{"formula": "TaNbO5", "sg": "Pmn21", "case": "-1.5% biaxial strain in the (001) plane", "xc": "optB88-vdW", "computed lowest direct bandgap [eV]": 2.705}
{"formula": "AlKTe2", "sg": "No. 140", "case": "+2% isotropic strain within the (001) plane", "xc": "GGA-PBEsol", "computed bandgap energy [eV]": 1.67}
{"formula": "HgPbS2", "sg": "No. 156", "xc": "PBE+U", "computed lowest direct bandgap [eV]": 0.797}
{"formula": "BiLi7O6", "sg": "No. 146", "xc": "HSE06@PBE", "computed lowest direct bandgap [eV]": 3.835}
{"formula": "CPbSiSn", "sg": "No. 8", "case": "P = 1.5 GPa", "xc": "r²SCAN", "computed bandgap energy [eV]": 0.00}
{"formula": "In2CS", "sg": "P3m1", "case": "+2% biaxial strain in the (0001) plane", "xc": "GGA-PBEsol", "strain energy [meV atom⁻¹]": 8.537, "⟨σ∥⟩ (tension positive) [GPa]": 3.297}
{"formula": "C2HfN3Ti4", "sg": "No. 160", "case": "+1% isotropic strain within the (0001) plane", "xc": "r²SCAN", "cell parameter a [Å]": 3.108, "lattice parameter c [Å]": 37.27, "D_calc [g cm⁻³]": 6.967, "mean NN distance [Å]": 2.165, "minimum first-shell coordination distance d_min of Ti [Å]": 2.136, "maximum distance from Ti to its first-shell neighbors [Å]": 2.202}
{"formula": "Al2PAs", "sg": "P3m1", "case": "-1.5% biaxial strain in the (11-20) plane", "xc": "GGA-PBEsol", "V/N [Å3/atom]": 21.2}